DFT results

Formula, Symmetry, Method, Lowest optical phonon at the zone centre (negative if imaginary) [cm⁻¹]
Sr3PdCu, #11, PBEsol, 28.37
Sr2AgGe2, #12, PBEsol, 34.05
Sc6Sb3AsSe2, #12, PET-OMat-S (machine-learned potential), 80.05
NiVO4, #12, SevenNet-0 (machine-learned potential), 88.60
Rh4CuAl5, P4/mmm, SevenNet-0 (machine-learned potential), 53.02
MgZn4Se4Te, #8, PET-OMAD-S (machine-learned potential), 48.62
TiTaO4, #13, PBEsol, 60.74
Na2Fe2OSe2, #139, PET-OMat-S (machine-learned potential), 96.61
AuCu2SiS4, #121, MACE-MPA-0 (machine-learned potential), 38.79
Hf6CN5, #65, PET-MAD-S 1.6 (machine-learned potential), 105.5
Sc4GaC2Sb, #187, PBEsol, 69.28
ScTi4In5, #123, MACE-MPA-0 (machine-learned potential), 46.74
ZrSnSe4, Imm2, rVV10, 46.67
Ti6C2O, #136, PBEsol, 87.85
Mn3Ga2Al, Cmmm, PET-OMat-S (machine-learned potential), 147.8
Ti3Pd7, #12, PBEsol, 85.54
RbTiSe2, #15, SevenNet-0 (machine-learned potential), 19.10
Ti4NiAl7, #71, EAM (force field), 87.17
Ti2TaMo2, #166, MACE-MPA-0 (machine-learned potential), 134.0
Ag5In2Sn2, #2, PBEsol, 17.65
NaLiBe2As2, #164, PET-OMAD-S+D3(BJ) (machine-learned potential), 81.11
FeCo3Ni4, #160, MEAM (force field), 56.65
Mg2YAg, #216, PBEsol, 104.6
MgScRhZn, #216, PBEsol, 104.9
WZnAl2, #119, PBEsol, 136.5
Au5Cu2, #15, EAM (force field), 42.21
Sc4TiIn5, #123, PET-OMat-S (machine-learned potential), 43.85
Na2ThF6, #162, PBEsol, 89.21
TiPSe, #71, PBEsol, 137.9
Hf3ZnO, #63, PBEsol, 78.05
Hf4GaAsN2, P-6m2, PET-OMAD-S (machine-learned potential), 68.37
TiRuCoGe, #216, PBEsol, 199.3